Q: What does HSE06 ΔSCF on r2SCAN geometries give for the C-Mg pair (CB–MgB) in cubic BN (charge 0, atom: Mg with 4 N at 1.81 to 1.84 Å, part of the defect) (remark: such values missed their lab check, which had only other elements; the frozen core may make Mg's shifts 10 to 20% too large)?
A: The core-level Mg 2p binding-energy shift (relative to Mg on B's site at charge -1) is 0.79 eV.